Calculated properties

1. rock-salt MgS (001) surface (Fm-3m, #225), 7.8 Å film: WC electron affinity 2.8 eV
2. rhombohedral MoS2, 2D form, 3 layers: r²SCAN+rVV10 (remark: doubtful) electron affinity 4.4 eV [experiment: MoS2 (P63/mmc): electron affinity 4 eV]